First-principles data

RPBE ΔSCF on r2SCAN+rVV10 geometries predicts that a surface Mo atom (bonded to O and 10 Mo, and to Cl of the adsorbate; 1.0 Å below the adsorbate-free surface's top heavy atom; one of 2 alike) beside intact adsorbed HfCp2Cl2 on Mo(110), with half a layer of O in threefold hollows (2×1) (coverage 0.89 per nm²) (remark: its lab check passed, but had no case like this) has a Mo 3d5/2 binding energy (referenced to the Fermi level, calibrated to one measured line) of 228.04 eV and a Mo 3d5/2 chemical shift referenced to the substrate's own Mo 3d5/2 line of 0.15 eV.